First-principles data

CCSD(T) with measured sublimation enthalpies gives the reaction Rh(C2H4)2Cp(g) + 49/6 O3(g) → Rh(s) + 9 CO2(g) + 13/2 H2O(g) an enthalpy change of the reaction at 298 K of -67.78 eV.
CCSD(T) with measured sublimation enthalpies and rev-vdW-DF2's formation energy of the solid predicts that WCl6(g) + 7/2 SiH3N(CH3)2(g) → WSi2(s) + 3/2 SiCl4(g) + 7/2 HN(CH3)2(g) + 7/2 H2(g) has an enthalpy change of the reaction at 298 K of -5.18 eV.